DFT results

| crystal | symmetry | method | result |
|---|---|---|---|
| tetragonal Hf2NbSi2 | P4/mbm | r2SCAN | unscreened Drude plasma frequency ħω_p 3.69 eV; minimum unscreened plasma energy over polarizations 3.41 eV; lowest plasmon frequency 18.82 eV; solar absorptance of an opaque sample 47 %; light transmittance τv of a 10 nm layer 27 %; width of the hyperbolic region 0.00 eV |
| cubic AuCaSnSr | F-43m | r2SCAN | unscreened Drude plasma frequency ħω_p 4.46 eV; lowest plasmon frequency 11.13 eV; LSPR quality factor −ε′/ε″ (λ = 633 nm) 0.25; solar absorptance of an opaque sample 43 %; light transmittance τv of a 10 nm layer 35 %; interband ε2 averaged over 800–2500 nm 18 |
| hexagonal C2SSc4Si | P-6m2 | r2SCAN | unscreened Drude plasma frequency ħω_p 3.51 eV; minimum unscreened plasma energy over polarizations 0.08 eV; lowest plasmon frequency 0.92 eV; interband absorption onset energy 0.97 eV; spectral width of the transmission window above the plasmon 0.06 eV; solar absorptance of an opaque sample 55 % |
| orthorhombic AlAuTiZn | Pmmm | r2SCAN | unscreened Drude plasma frequency ħω_p 4.04 eV; minimum unscreened plasma energy over polarizations 3.09 eV; lowest plasmon frequency 13.97 eV; LSPR quality factor −ε′/ε″ (λ = 633 nm) 0.09; solar absorptance of an opaque sample 44 %; light transmittance τv of a 10 nm layer 32 % |
| tetragonal Al4GaIrSc | P4/mmm | r2SCAN | unscreened Drude plasma frequency ħω_p 4.58 eV; minimum unscreened plasma energy over polarizations 3.48 eV; lowest plasmon frequency 16.62 eV; solar absorptance of an opaque sample 46 %; light transmittance τv of a 10 nm layer 24 %; width of the hyperbolic region 0.00 eV |
| Ca2Au3InAl4 | P-4m2 | r2SCAN | unscreened Drude plasma frequency ħω_p 5.60 eV; minimum unscreened plasma energy over polarizations 4.60 eV; lowest plasmon frequency 12.63 eV; LSPR quality factor −ε′/ε″ (λ = 633 nm) 0.60; solar absorptance of an opaque sample 34 %; light transmittance τv of a 10 nm layer 32 % |
| AgAu5Sn6 | C2/m | r2SCAN | unscreened Drude plasma frequency ħω_p 7.58 eV; minimum unscreened plasma energy over polarizations 7.26 eV; lowest plasmon frequency 10.56 eV; LSPR quality factor −ε′/ε″ (λ = 633 nm) 1.7; solar absorptance of an opaque sample 16 %; light transmittance τv of a 10 nm layer 23 % |
| tetragonal MoPa2Si2 | P4/mbm | r2SCAN | unscreened Drude plasma frequency ħω_p 2.97 eV; minimum unscreened plasma energy over polarizations 2.91 eV; lowest plasmon frequency 17.09 eV; LSPR quality factor −ε′/ε″ (λ = 633 nm) 0.03; solar absorptance of an opaque sample 40 %; light transmittance τv of a 10 nm layer 19 % |
| tetragonal BaLaMn2Se5 | P4/mmm | r2SCAN+rVV10 | unscreened Drude plasma frequency ħω_p 2.53 eV; minimum unscreened plasma energy over polarizations 0.14 eV; lowest plasmon frequency 1.03 eV; interband absorption onset energy 1.42 eV; spectral width of the transmission window above the plasmon 0.39 eV; solar absorptance of an opaque sample 71 % |
| orthorhombic Ca3Ru | Pnma | r2SCAN | unscreened Drude plasma frequency ħω_p 2.11 eV; minimum unscreened plasma energy over polarizations 1.69 eV; lowest plasmon frequency 8.26 eV; LSPR quality factor −ε′/ε″ (λ = 633 nm) 0.19; solar absorptance of an opaque sample 43 %; light transmittance τv of a 10 nm layer 31 % |
| orthorhombic IrSnTi | Pnma | r2SCAN | unscreened Drude plasma frequency ħω_p 2.77 eV; minimum unscreened plasma energy over polarizations 2.70 eV; lowest plasmon frequency 16.77 eV; solar absorptance of an opaque sample 47 %; light transmittance τv of a 10 nm layer 18 %; width of the hyperbolic region 0.00 eV |
| hexagonal BaCu2In | P63/mmc | r2SCAN | unscreened Drude plasma frequency ħω_p 4.77 eV; minimum unscreened plasma energy over polarizations 2.20 eV; lowest plasmon frequency 2.88 eV; spectral width of the transmission window above the plasmon 0.00 eV; LSPR quality factor −ε′/ε″ (λ = 633 nm) 0.62; solar absorptance of an opaque sample 40 % |
| Sc5AgAl4 | P4/mmm | r2SCAN | unscreened Drude plasma frequency ħω_p 2.96 eV; minimum unscreened plasma energy over polarizations 1.85 eV; lowest plasmon frequency 13.84 eV; LSPR quality factor −ε′/ε″ (λ = 633 nm) 0.06; solar absorptance of an opaque sample 43 %; light transmittance τv of a 10 nm layer 21 % |
| BaAl11 | I41/amd | r2SCAN | unscreened Drude plasma frequency ħω_p 5.59 eV; minimum unscreened plasma energy over polarizations 5.33 eV; lowest plasmon frequency 13.21 eV; LSPR quality factor −ε′/ε″ (λ = 633 nm) 1.5; solar absorptance of an opaque sample 16 %; light transmittance τv of a 10 nm layer 12 % |
| Ti2ON | P4/mmm | r2SCAN | unscreened Drude plasma frequency ħω_p 6.61 eV; lowest plasmon frequency 3.75 eV; spectral width of the transmission window above the plasmon 0.00 eV; LSPR quality factor −ε′/ε″ (λ = 633 nm) 3.6; solar absorptance of an opaque sample 15 %; light transmittance τv of a 10 nm layer 51 % |
| rock-salt LaO | Fm-3m | r2SCAN | unscreened Drude plasma frequency ħω_p 6.67 eV; lowest plasmon frequency 2.87 eV; interband absorption onset energy 1.27 eV; spectral width of the transmission window above the plasmon 0.00 eV; LSPR quality factor −ε′/ε″ (λ = 633 nm) 2.2; solar absorptance of an opaque sample 25 % |
| YPd2GaSi | P4/nmm | r2SCAN | unscreened Drude plasma frequency ħω_p 5.17 eV; minimum unscreened plasma energy over polarizations 4.21 eV; lowest plasmon frequency 14.88 eV; LSPR quality factor −ε′/ε″ (λ = 633 nm) 0.61; solar absorptance of an opaque sample 35 %; light transmittance τv of a 10 nm layer 40 % |
| rhombohedral Cu4MgY3 | R-3m | r2SCAN | unscreened Drude plasma frequency ħω_p 4.17 eV; minimum unscreened plasma energy over polarizations 4.07 eV; lowest plasmon frequency 12.35 eV; LSPR quality factor −ε′/ε″ (λ = 633 nm) 0.30; solar absorptance of an opaque sample 37 %; light transmittance τv of a 10 nm layer 43 % |
| Pd4CuZn5 | P4/mmm | r2SCAN | unscreened Drude plasma frequency ħω_p 6.96 eV; minimum unscreened plasma energy over polarizations 6.59 eV; lowest plasmon frequency 11.80 eV; LSPR quality factor −ε′/ε″ (λ = 633 nm) 1.2; solar absorptance of an opaque sample 28 %; light transmittance τv of a 10 nm layer 42 % |
| Fr2AgBr4 | I4/mmm | r2SCAN+rVV10 | unscreened Drude plasma frequency ħω_p 1.62 eV; minimum unscreened plasma energy over polarizations 0.35 eV; lowest plasmon frequency 1.21 eV; spectral width of the transmission window above the plasmon 0.00 eV; solar absorptance of an opaque sample 78 %; light transmittance τv of a 10 nm layer 87 % |
| hexagonal As2FeSc6 | P-62m | r2SCAN | unscreened Drude plasma frequency ħω_p 1.85 eV; minimum unscreened plasma energy over polarizations 1.72 eV; lowest plasmon frequency 15.84 eV; solar absorptance of an opaque sample 51 %; light transmittance τv of a 10 nm layer 35 %; width of the hyperbolic region 0.00 eV |
| cubic GaIr2Mg | Fm-3m | r2SCAN | unscreened Drude plasma frequency ħω_p 7.04 eV; lowest plasmon frequency 19.59 eV; solar absorptance of an opaque sample 39 %; light transmittance τv of a 10 nm layer 32 %; interband ε2 averaged over 800–2500 nm 7.5 |
| orthorhombic As2Pd8Zn3 | Cmmm | r2SCAN | unscreened Drude plasma frequency ħω_p 3.71 eV; minimum unscreened plasma energy over polarizations 3.29 eV; LSPR quality factor −ε′/ε″ (λ = 633 nm) 0.37; solar absorptance of an opaque sample 38 %; light transmittance τv of a 10 nm layer 28 %; width of the hyperbolic region 0.00 eV |
| tetragonal NbRuV | P4/nmm | r2SCAN | unscreened Drude plasma frequency ħω_p 4.72 eV; minimum unscreened plasma energy over polarizations 2.63 eV; lowest plasmon frequency 10.48 eV; solar absorptance of an opaque sample 37 %; light transmittance τv of a 10 nm layer 11 %; width of the hyperbolic region 0.00 eV |